DFT results

Within PET-OMAD-S (machine-learned potential), Cd3Be2Se2Te3 [R3m] is found to have a Voigt–Reuss–Hill shear modulus of 16.82 GPa, a polycrystalline Young's modulus (Hill) of 45.23 GPa, a C11 of 65.78 GPa, a C12 of 34.85 GPa, a C13 of 34.96 GPa and a C33 of 104.8 GPa. orthorhombic CsAuMgTe2 [No. 67] was studied in MACE-MPA-0 (machine-learned potential), where its Voigt–Reuss–Hill shear modulus equals 6.85 GPa, its polycrystalline Young's modulus (Hill) equals 18.07 GPa, its Hill-averaged Poisson ratio equals 0.318, its polycrystalline longitudinal sound velocity equals 2.186 km s⁻¹, its transverse wave speed c_T in a polycrystalline solid equals 1.129 km s⁻¹ and its Debye temperature from elastic constants equals 112.3 K. Within MACE-MPA-0 (machine-learned potential), monoclinic BiNbO4 [No. 15] is found to have a Voigt–Reuss–Hill shear modulus of 46.31 GPa, a polycrystalline Young's modulus (Hill) of 124.0 GPa, a Hill-averaged Poisson ratio of 0.339, a polycrystalline longitudinal sound velocity of 5.053 km s⁻¹, a transverse wave speed c_T in a polycrystalline solid of 2.492 km s⁻¹ and a Debye temperature from elastic constants of 349.1 K. Within PET-OMAD-S+D3(BJ) (machine-learned potential), tetragonal BeHg4Se5 [No. 82] is found to have a Voigt–Reuss–Hill shear modulus of 17.27 GPa, a polycrystalline Young's modulus (Hill) of 47.20 GPa, a C11 of 75.80 GPa, a C12 of 46.29 GPa, a C13 of 53.08 GPa and a C33 of 74.29 GPa. Within PET-OMat-S (machine-learned potential), orthorhombic Sn7C3 [No. 44] (remark: doubtful: the cell is unstable against strain in DFT) is found to have a Voigt–Reuss–Hill shear modulus of 21.15 GPa, a polycrystalline Young's modulus (Hill) of 55.59 GPa, a Hill-averaged Poisson ratio of 0.314, a polycrystalline longitudinal sound velocity of 3.560 km s⁻¹, a transverse wave speed c_T in a polycrystalline solid of 1.854 km s⁻¹ and a Debye temperature from elastic constants of 215.9 K. trigonal In2Bi2Se5 [No. 164] was studied in BEEF-vdW, where its Voigt–Reuss–Hill shear modulus equals 11.85 GPa, its polycrystalline Young's modulus (Hill) equals 29.35 GPa, its C11 equals 57.23 GPa, its C12 equals 18.63 GPa, its C13 equals 9.04 GPa and its C33 equals 16.09 GPa. cubic NbRhNi4 [No. 216] was studied in PET-OMat-S (machine-learned potential), where its Voigt–Reuss–Hill shear modulus equals 104.0 GPa, its polycrystalline Young's modulus (Hill) equals 269.3 GPa, its C11 equals 351.9 GPa, its C12 equals 151.0 GPa, its C44 equals 106.5 GPa and its Hill-averaged Poisson ratio equals 0.294. orthorhombic TaCu [No. 59] was studied in PET-MAD-S 1.6 (machine-learned potential) (remark: doubtful: it relaxed to a cell whose proportions differ from the given one's by over 8%), where its Voigt–Reuss–Hill shear modulus equals 51.51 GPa, its polycrystalline Young's modulus (Hill) equals 140.1 GPa, its Hill-averaged Poisson ratio equals 0.360, its polycrystalline longitudinal sound velocity equals 4.167 km s⁻¹, its transverse wave speed c_T in a polycrystalline solid equals 1.951 km s⁻¹ and its Debye temperature from elastic constants equals 265.2 K.